First-principles data

compound, case, functional, remark, result
"third transition state, F⁻(aq) cleavage of Si-Sn in SiH2(OH)-SnH3 (cluster model of SiGeSn)", "3 further explicit waters, etchant at 1 mol/L, associative path; at this point: H transfer", ωB97M-V/SMD//B3LYP-D4, -, IAO partial charge of the central Si 1.42 e; q_IAO(leaving Sn) 0.17 e
gaseous In(AsH3), name: (arsine)indium, binary-encounter-Bethe (BEB) theory on G0W0 levels//ωB97X-D3(BJ), this method missed its lab check, peak total electron-impact ionisation cross-section 11.4 Å²